| Formula | Symmetry | System | Theory | Atomic volume [Å³/atom] |
|---|---|---|---|---|
| Ag2TeI4 | I4/m | +1.6% biaxial strain in the (100) plane | MACE-MPA-0 (machine-learned potential) | 41.6 |
| cubic CuZn$_{3}$Te$_{4}$ | P$\bar{4}$3m | - | HISS | 27.5 |